Computed values

AuPF6 (space group C2/c) by optB86b-vdW (remark: doubtful: it includes the strain energy of another functional's geometry) → energy relative to the Fm-3m structure -71.29 meV/atom